{"compound": "bare Ru(0001)", "system": "band of the skeletal bend at C bonded to two C and four Ru (mixed with the antisymmetric Ru-C stretch of C bonded to two C and four Ru; antisymmetric Ru-C stretch of CH bonded to two C and two Ru; one mode per cell) at the reacting site after the step RuCp2 → C10H9Ru* + H* (RuCp2 dissociates at a C-H bond of a ring), 1.0 nm² cell", "method": "r2SCAN+rVV10", "remark": "the product may have lower forms", "band composition (share of the assigned motion) [%]": 26}
{"compound": "α-cristobalite SiO2(101) slab bearing 4.9 single silanols (≡Si-OH) per square nanometer of surface", "system": "band of the skeletal bend at CH bonded to two C and Ru (mixed with the antisymmetric Ru-C stretch of CH bonded to two C and Ru; the higher in wavenumber of 2 such; one mode per cell) at the reacting site after the step Ru(chd)(CO)3 → Ru(chd)(CO)2* + CO (chd = 1,3-cyclohexadiene), 1.6 nm² cell", "method": "r2SCAN+rVV10", "remark": "the product may have lower forms", "band composition (share of the assigned motion) [%]": 59}
{"compound": "bare MgO(100)", "system": "band of the antisymmetric deformation of CH3 bonded to N (mixed with the antisymmetric deformation of CH3 bonded to Si; 4 modes per cell) at the reacting site after the step SiMe3(NMe2) → SiMe3* + NMe2*, 1.4 nm² cell", "method": "r2SCAN+rVV10", "remark": "the product may have lower forms", "band composition (share of the assigned motion) [%]": 71}
{"compound": "amorphous InGaZnO4 surface carrying 6.9 × 10¹⁴ OH/cm²", "system": "band of the bend of OH bonded to Ga and In (the lower in wavenumber of 2 such; one mode per cell) at the reacting site after the step O-H* + O-Si(SiCl3)Cl2* → (O)2Si(SiCl3)Cl* + HCl (earlier: Si2Cl6 binds at O-H and loses Cl as HCl; SiCl3 = trichlorosilyl), 1.2 nm² cell", "method": "r2SCAN+rVV10", "remark": "one small patch, and a learned potential made the glass; the product may have lower forms; less sure, as it couples to atoms that were held", "band composition (share of the assigned motion) [%]": 51}
{"compound": "clean Al(111)", "system": "band of the skeletal bend at N bonded to Al and two C (mixed with the motion of the slab's own bonds; Al-N stretch of N bonded to Al and two C; one mode per cell) at the reacting site after the step Hf(NMe2)4 → Hf(NMe2)3* + NMe2*, 1.1 nm² cell", "method": "r2SCAN+rVV10", "remark": "the product may have lower forms", "band composition (share of the assigned motion) [%]": 30}
{"compound": "hydroxylated monoclinic HfO2(-111) slab carrying 2.3 bridging and 2.3 terminal OH groups per square nanometer", "system": "band of the umbrella of CH3 bonded to C (mixed with the bend of CH bonded to two C and Ru; C-C stretch of CH bonded to two C and Ru; one mode per cell) at the reacting site after the step O-H* + Ru(EtCp)(dmpd) → O-Ru(EtCp)* + Hdmpd (dmpd = 2,4-dimethylpentadienyl), 1.3 nm² cell", "method": "r2SCAN+rVV10", "remark": "the product may have lower forms", "band composition (share of the assigned motion) [%]": 37}
{"compound": "Si(100)-(2×1):H with one H bonded to each Si of every dimer", "system": "band of the skeletal bend at Si bonded to C, two O and Si (the 2nd highest in wavenumber of 3 such; one mode per cell) at the reacting site after the step Si-H* + SiPh(OMe)3 → Si-SiPh(OMe)2* + MeOH, 1.2 nm² cell", "method": "r2SCAN+rVV10", "remark": "the product may have lower forms", "band composition (share of the assigned motion) [%]": 33}
{"compound": "(0001)-oriented β-Si3N4 with 6.0 NH2 and 6.0 NH surface species per nm²", "system": "band of the rock of NH2 bonded to two Si (one mode per cell) at the reacting site after the step N-MoF5* + NH3 → N-MoF4(NH2)* + HF (earlier: MoF6 binds at N-H and loses F as HF; one surface proton had also moved), 1.5 nm² cell", "method": "r2SCAN+rVV10", "remark": "the product may have lower forms; less sure, as it couples to atoms that were held", "band composition (share of the assigned motion) [%]": 79}